| Compound | Symmetry | Case | Method | Theoretical E_gap [eV] |
|---|---|---|---|---|
| rhombohedral KTlI2 | #160 | +4.5% uniaxial deformation along [11-20] | HSE06 | 3.56 |